Crystal	System	Theory	Remark	Stable charge with the Fermi level at the VBM of 4H-SiC [e]	Stable charge with the Fermi level at the CBM of 4H-SiC [e]
O interstitial near the SiO<sub>2</sub>/4H-SiC(11-20) interface	3.5 Å into the amorphous SiO2 from interface 1, bonded to 1 O + 1 Si at charge +1, bonded to 2 Si at charge -2	TASK	one site in one model; shallow levels aren't counted; its depth differs with its charge	0.00	-2